crystal	case	method	remark	result
*MoCl5 → *MoCl4 + *Cl on Mo5Si3(110) (Si-terminated)	-	r2SCAN+rVV10//rev-vdW-DF2	this method puts whole depositions too far uphill; a bond is so stretched that an adsorbate may be little more than its pieces	reaction energy for separately adsorbed reactants and products -1.15 eV
reaction Ru(dmbd)* → Ru* + dmbd* on Ru(10-11)	dmbd: 2,3-dimethylbutadiene	optB88-vdW//rev-vdW-DF2	this method puts whole depositions too far uphill	reaction energy for separately adsorbed reactants and products -0.15 eV
amorphous HfO2 with 6.7 OH/nm²	reaction O-H* + Hf(NMe2)4 → O-Hf(NMe2)3* + HNMe2 (Hf(NMe2)4 = tetrakis(dimethylamido)hafnium) at a full inhibitor layer of ethanethiol (bound by EtSH + OH* → C2H5S* + H2O; 3.3 per nm²), 1.19 nm² periodic slab model	optB88-vdW//r2SCAN+rVV10	not checked against measurements; one patch of a glass that a learned potential made	ΔE, separated reactants → adsorbed products -1.02 eV; energy of the separated products relative to the separated reactants -1.15 eV
the reaction Hf(NH3)* → Hf* + NH3* on Hf/N-terminated HfN(100)	-	optB88-vdW//rev-vdW-DF2	this method puts whole depositions too far uphill; the program warned about an electronic state	reaction energy for separately adsorbed reactants and products 0.00 eV